Calculated properties

Task: estimate the PBEsol ΔSCF on r2SCAN+rVV10 geometries result for a surface Cu atom (bonded to 9 Cu, and to C and Co of the adsorbate; 0.1 Å above the adsorbate-free surface's top heavy atom) beside the adsorbed product of the step CoCp(CO)2 → Co(C5H5)(CO)* + CO* on pristine copper (111) substrate (surface coverage 1.14 nm⁻²) (remark: its lab check passed, but had no case like this; not fully relaxed in its magnetic state; the product may have lower forms).
Answer: binding energy of the Cu 2p3/2 photoemission line (zero at the Fermi level, calibrated using one measured line) 932.97 eV and Cu 2p3/2 relative binding energy (substrate line set to zero) 0.16 eV